Simulation summary

At the DFT-r2SCAN level, the (101) surface of Mg4Pd5Cu in P4/mmm (12.3 Å film) shows a computed band gap of 0.0 eV.
At the BEEF-vdW level, the (100) surface plane of Rh<sub>3</sub>Pt in I4/mmm (7.6 Å film) shows a computed band gap of 0.0 eV.
According to DFT-HSE06, the (101) surface plane of AuAl in I4/mcm (10.5 Å film) has a computed band gap of 0.0 eV. Experiment gives bulk AuAl (monoclinic B31, P21/m) a band gap of 0 eV (metallic, no gap).
According to TASK, TlKS in Pnma has a computed band gap of 2.6 eV.